[r²SCAN] LiNbO2 (space group P63/mmc), +2% biaxial strain in the (10-10) plane, other dimensions held (remark: without LO-TO splitting): maximum zone-center phonon frequency (no LO-TO splitting) = 694 cm^-1
[HSE] Ta3RuVN5 (space group P3m1, trigonal): density of states within about 0.2 eV of the Fermi energy = 0.247 states/eV per atom